tetragonal intermetallic CdMnSn in P4/nmm
functional: HSE06
remark: not the ground state
calculated band-gap energy: 0.0 eV

tetragonal Sc₂ZnGeN₄ in I4̄
functional: PBEsol
G_VRH: 52.57 GPa
Hill Young's modulus EH: 142.0 GPa
elastic constant C11: 204.2 GPa
elastic constant C12: 135.9 GPa
elastic constant C13: 140.1 GPa

tetragonal BeCu₂GeS₄ in I4̄2m
functional: PBEsol
V/N: 17 Å³ per atom

trigonal LaZrSbO₆ in P312
functional: PBEsol
remark: doubtful
hole effective mass mh* harmonically averaged over directions: 2.128 m_0

rhombohedral lithium chromium selenide (LiCrSe₂) in R3m
functional: PBEsol+SOC
net spin moment: 0.8 Bohr magnetons per atom

AgAlO2 in P63/mmc
functional: r2SCAN
direction-averaged lattice contribution to the thermal conductivity at 300 K: 43.69 W m⁻¹ K⁻¹
lattice thermal conductivity κ⊥ (normal to c) at 300 K: 46.91 W m⁻¹ K⁻¹
κL,c(300 K): 37.24 W m⁻¹ K⁻¹
average lattice thermal conductivity of the isotopically pure crystal at 300 K: 44.25 W m⁻¹ K⁻¹

tetragonal calcium iridium manganese silicide (CaIrMnSi₂) in I4̄m2
functional: vdW-DF-cx
net spin moment: 0.5 Bohr magnetons per atom

orthorhombic Cd₄SSe₂Te in Amm2
functional: r2SCAN
calculated density: 5.406 g/cm^3
mean nearest-neighbour distance: 2.625 Å
a: 4.367 Å
b: 8.743 Å
c: 12.35 Å
average nearest-neighbor distance at the 4-coordinate Cd site: 2.678 Å